First-principles data

1. 1T-HfS2 (space group P-3m1): rev-vdW-DF2 shear modulus (Hill average) 27.59 GPa, Young's modulus (Hill average) 66.93 GPa, elastic constant C11 144.9 GPa, elastic constant C12 27.07 GPa, elastic constant C13 8.55 GPa
2. Cs2TlAlCl6 (space group Fm-3m): r2SCAN shear modulus (Hill average) 9.41 GPa, Young's modulus (Hill average) 24.86 GPa, elastic constant C11 48.42 GPa, elastic constant C12 10.64 GPa, elastic constant C44 5.66 GPa
3. Cr3Te4 (space group R-3): PBEsol shear modulus (Hill average) 18.72 GPa, Young's modulus (Hill average) 50.15 GPa, elastic constant C11 85.42 GPa, elastic constant C12 32.72 GPa, elastic constant C13 43.82 GPa, elastic constant C33 59.99 GPa
4. HgCd7S6Se2 (space group P3m1): PET-OMat-S (machine-learned potential) shear modulus (Hill average) 16.69 GPa, Young's modulus (Hill average) 45.07 GPa, elastic constant C11 73.64 GPa, elastic constant C12 42.06 GPa, elastic constant C13 34.28 GPa, elastic constant C33 83.55 GPa
5. La4O3 (space group I4/mmm): MACE-MPA-0 (machine-learned potential) shear modulus (Hill average) 48.98 GPa, Young's modulus (Hill average) 127.9 GPa, elastic constant C11 184.6 GPa, elastic constant C12 80.61 GPa, elastic constant C13 76.34 GPa, elastic constant C33 154.1 GPa
6. MgNi2TaO6 (space group R3): CHGNet 0.3.0 (machine-learned potential) shear modulus (Hill average) 38.43 GPa, Young's modulus (Hill average) 102.3 GPa, elastic constant C11 169.2 GPa, elastic constant C12 81.79 GPa, elastic constant C13 68.18 GPa, elastic constant C33 138.8 GPa
7. Ti3NiRh2 (space group P4/mmm): PET-OMat-S (machine-learned potential) shear modulus (Hill average) 44.17 GPa, Young's modulus (Hill average) 122.2 GPa, elastic constant C11 234.8 GPa, elastic constant C12 132.6 GPa, elastic constant C13 156.2 GPa, elastic constant C33 209.1 GPa
8. TaIrCo4 (space group F-43m): r2SCAN (remark: doubtful) shear modulus (Hill average) 93.14 GPa, Young's modulus (Hill average) 248.6 GPa, elastic constant C11 371.5 GPa, elastic constant C12 189.7 GPa, elastic constant C44 94.64 GPa, orbital moment of the most magnetic element 0.069 μB